First-principles data

crystal  space group  theory  ΔHf [eV per atom]
ZrSc2RhCu2Al3  Amm2  GGA-PBEsol  -0.6
Sn3Ge5C2  Imm2, orthorhombic  PET-OMAD-S (machine-learned potential)  0.5